hexagonal Co [P6_3/mmc, hexagonal], random distribution of interstitial boron, 12.0 per 100 host sites, ferromagnetic initial configuration
functional: PBEsol
remark: from only two cells; many defects may have changed form on relaxing; a cell changed shape, which a film might not allow
typical nearest-neighbour B–B separation: 2.54 Å
typical separation of B from its nearest Co neighbour: 1.92 Å
typical nearest-neighbour Co–Co separation: 2.34 Å